Crystal  Symmetry  Functional  Remark  ΔE_mix vs. Cmcm Pt3Ge2 and Cmcm Pt3Si2 [meV per atom]
Ge3Pt6Si  C2/m  RPBE  doubtful: it includes the strain energy of another functional's geometry  8.540